1. ordered GeTe0.5Se0.5 in P4/mmm, No. 123: SCAN (remark: doubtful: it includes the strain energy of another functional's geometry) enthalpy of mixing ΔH_mix from the Fm-3m end members GeTe and GeSe 31.25 meV per atom